First-principles data

RuNi3SiGe [Pm] | PBEsol | V/N 11.8 Å3/atom
Ni2Pd2Au3In2 [Cm] | SOGGA | V/N 15.4 Å3/atom